In the lab, Zn2SiO4 (R-3) shows a formation enthalpy of -1636.7 kJ/mol (298 K). Calculations on zinc silicate (I-42d, #122) with DFT-HSE06 yield a ΔE_f of -2.15 eV/atom. In experiments on ZrO2 (monoclinic, P21/c), the mean surface energy is 2.9 J/m² (surface enthalpy, hydrated surface, averaged over facets, calorimetry on nanoparticles). Calculations on anatase-type zirconium oxide (102) with DFT-r2SCAN yield a surface energy σ of 1.22 J/m2.